DFT results

When the formation of the NH3⁺/ScCl3⁻ ion pair in electron collisions with free ScCl3(NH3) molecules is calculated with r2SCAN-D4//ωB97X-D3(BJ) (remark: not checked against measurements), the thermochemical reaction threshold ΔE(0 K) is 9.65 eV.

When the gas-phase dissociative electron attachment e⁻ + TaF2(NH2) → TaF(NH2) + F⁻ is calculated with CCSD(T)//ωB97X-D3(BJ) (remark: not checked against measurements; a ground state's spin is unsure), the thermochemical reaction threshold ΔE(0 K) is 3.22 eV.

When the gas-phase electron-impact dissociative ionization PtCl + e⁻ → Cl⁺ + Pt + 2e⁻ is calculated with ωB97M-V//ωB97X-D3(BJ) (remark: not checked against measurements; a ground state's spin is unsure), the thermochemical reaction threshold ΔE(0 K) is 16.39 eV.

When the gas-phase dissociative electron attachment e⁻ + GeCl3(Me-amd) → GeCl2(Me-amd)⁻ (rearranged) + Cl (Me-amd: N,N'-dimethylacetamidinato) is calculated with r2SCAN-D4//ωB97X-D3(BJ) (remark: not checked against measurements), the thermochemical reaction threshold ΔE(0 K) is 0.80 eV.

When the gas-phase dissociative ionization e⁻ + Ru(CO)4(PMe3) → Ru(CO)3(PMe3) + CO⁺ + 2 e⁻ is calculated with r2SCAN-D4//ωB97X-D3(BJ) (remark: not checked against measurements), the thermochemical reaction threshold ΔE(0 K) is 15.50 eV.

We ran r2SCAN-D4//ωB97X-D3(BJ) on the gas-phase electron-impact dissociative ionization Al(OH) + e⁻ → OH⁺ + Al + 2e⁻ (remark: not checked against measurements) and found that its thermochemical reaction threshold ΔE(0 K) is 18.45 eV.

We ran CCSD(T)//ωB97X-D3(BJ) on dissociative electron capture by HCNH in the gas phase giving NH + CH⁻ (parent molecule: iminomethyl radical) (remark: not checked against measurements) and found that its thermochemical reaction threshold ΔE(0 K) is 5.70 eV.

We ran PBE0-D3(BJ)//ωB97X-D3(BJ) on the gas-phase ion-pair formation e⁻ + Zr(OiPr)4 → Zr(OiPr)3⁺ + OiPr⁻ + e⁻ (remark: not checked against measurements) and found that its thermochemical reaction threshold ΔE(0 K) is 8.73 eV.

We ran CCSD(T)//ωB97X-D3(BJ) on the gas-phase dissociative electron attachment e⁻ + GaMe3(C2H4) → GaMe2(C2H4)⁻ + CH3 (remark: not checked against measurements) and found that its thermochemical reaction threshold ΔE(0 K) is 1.61 eV.

When dissociative ionization of gaseous CF3CF2CH3 by electron impact to give rearranged CF3CF2CH2⁺, neutral H and 2 outgoing electrons (parent molecule: 1,1,1,2,2-pentafluoropropane) is calculated with PBE0-D3(BJ)//ωB97X-D3(BJ), the thermochemical reaction threshold ΔE(0 K) is 12.40 eV.

When the gas-phase dissociative electron attachment e⁻ + MgCp(NCO) → Mg(NCO) + Cp⁻ is calculated with r2SCAN-D4//ωB97X-D3(BJ) (remark: not checked against measurements), the thermochemical reaction threshold ΔE(0 K) is 1.76 eV.

When the reaction SiCl3(NiPr2)(g) + e⁻ → SiCl2(NiPr2)(g) + Cl⁻(g) is calculated with r2SCAN-D4//ωB97X-D3(BJ) (remark: not checked against measurements), the thermochemical reaction threshold ΔE(0 K) is 1.04 eV.

We ran PBE0-D3(BJ)//ωB97X-D3(BJ) on the gas-phase ion-pair formation e⁻ + FSO3H → SO2(OH)⁺ + F⁻ + e⁻ (parent molecule: fluorosulfonic acid) (remark: not checked against measurements) and found that its thermochemical reaction threshold ΔE(0 K) is 10.83 eV.

When dissociative electron attachment to gas-phase BH producing B⁻ and H is calculated with CCSD(T)//ωB97X-D3(BJ) (remark: not checked against measurements), the thermochemical reaction threshold ΔE(0 K) is 3.24 eV.

When the gas-phase dissociative electron attachment e⁻ + SiF3(OPh) → SiF3 + OPh⁻ is calculated with B2GP-PLYP-D3(BJ)//ωB97X-D3(BJ) (remark: not checked against measurements), the thermochemical reaction threshold ΔE(0 K) is 2.32 eV.

We ran ωB97M-V//ωB97X-D3(BJ) on the gas-phase ion-pair dissociation e⁻ + WF2(OH) → WF(OH)⁺ + F⁻ + e⁻ (remark: not checked against measurements; a ground state's spin is unsure) and found that its thermochemical reaction threshold ΔE(0 K) is 9.71 eV.

We ran B2GP-PLYP-D3(BJ)//ωB97X-D3(BJ) on the gas-phase ion-pair dissociation e⁻ + SiHFClBr → SiHClBr⁺ + F⁻ + e⁻ (remark: not checked against measurements) and found that its thermochemical reaction threshold ΔE(0 K) is 10.82 eV.

When the Fe(CO)3 + F⁺ + 2e⁻ channel in the electron ionization of gas-phase FeF(CO)3 is calculated with ωB97M-V//ωB97X-D3(BJ) (remark: not checked against measurements; far from the other functionals; a ground state's spin is unsure), the thermochemical reaction threshold ΔE(0 K) is 22.11 eV.

We ran ωB97M-V//ωB97X-D3(BJ) on the NCl2 + Br⁺ + 2e⁻ channel in the electron ionization of gas-phase NCl2Br (remark: not checked against measurements) and found that its thermochemical reaction threshold ΔE(0 K) is 12.67 eV.

When the gas-phase dissociative electron attachment e⁻ + GeH3(NCO) → GeH3 + NCO⁻ is calculated with ωB97M-V//ωB97X-D3(BJ) (remark: not checked against measurements), the thermochemical reaction threshold ΔE(0 K) is 0.65 eV.

When the gas-phase dissociative electron attachment e⁻ + COBr → CBr + O⁻ is calculated with ωB97M-V//ωB97X-D3(BJ) (remark: not checked against measurements), the thermochemical reaction threshold ΔE(0 K) is 6.19 eV.

When the gas-phase dissociative electron attachment e⁻ + ZnMe(NSi2H6) → ZnMe + NSi2H6⁻ is calculated with r2SCAN-D4//ωB97X-D3(BJ) (remark: not checked against measurements), the thermochemical reaction threshold ΔE(0 K) is 1.02 eV.

When the gas-phase DEA reaction HfClBr + e⁻ → HfBr⁻ + Cl is calculated with PBE0-D3(BJ)//ωB97X-D3(BJ) (remark: not checked against measurements), the thermochemical reaction threshold ΔE(0 K) is 4.58 eV.

We ran ωB97M-V//ωB97X-D3(BJ) on the gas-phase ion-pair formation e⁻ + Zr(NMe2)2(OH) → Zr(NMe2)2⁺ + OH⁻ + e⁻ (remark: not checked against measurements) and found that its thermochemical reaction threshold ΔE(0 K) is 9.37 eV.